Simulation summary

Crystal & Theory & Remark & Schottky barrier height for electrons [eV] & Schottky barrier height for holes [eV] \\
\hline
ScPd contact on Si(110) & r²SCAN with HSE06 band edges & this method failed its lab check & 0.41 & 0.71 \\